Simulation summary

According to r²SCAN+rVV10, LiBeSbO$_4$ (space group Pnma, no. 62) has a shear modulus of 111 GPa and an elastic modulus of 268 GPa.